ScTiNi4Ga2 (No. 187) / WC / density of states within about 0.4 eV of the Fermi level 0.690 states/eV per atom
Pd2BiTe3 (No. 164), I on the Te site (ITe), 1 out of 18 / AM05 / density of states within about 0.4 eV of the Fermi level 0.504 states/eV per atom
Mg7Zn2Al2 (C2/m) / r2SCAN+rVV10 / density of states within about 0.4 eV of the Fermi level 0.351 states/eV per atom
CaY2HfAs4 (P2/m), Ta substituting for Hf, 1 in 4 / DFT-PBEsol / density of states within about 0.4 eV of the Fermi level 0.193 states/eV per atom
Sr7CaSb2As2 (C2), middle pair / r2SCAN+SOC / density of states within about 0.4 eV of the Fermi level 0.457 states/eV per atom
CaNi2 (No. 194) / DFT-r2SCAN / density of states within about 0.4 eV of the Fermi level 0.877 states/eV per atom
Zr4Co7Ge6 (No. 229), neutral Ge vacancy (VGe), 34-atom supercell / HISS / density of states within about 0.4 eV of the Fermi level 0.272 states/eV per atom
Zr6TiBi2 (No. 189), Hf on the Zr site (HfZr) (14-fold site), with 8.33% hafnium / HSEsol / density of states within about 0.4 eV of the Fermi level 0.526 states/eV per atom
NbTi3O8 (No. 71) / GFN1-xTB (tight binding) / density of states within about 0.4 eV of the Fermi level 0.592 states/eV per atom
Ti2TaW3N6 (No. 25) / DFT-HSE06 / density of states within about 0.4 eV of the Fermi level 0.156 states/eV per atom
Sc5S6 (C2/m) / DFT-HSE06 / density of states within about 0.4 eV of the Fermi level 0.337 states/eV per atom
Hf2TaS4Se2 (No. 2) / rVV10 / density of states within about 0.4 eV of the Fermi level 0.320 states/eV per atom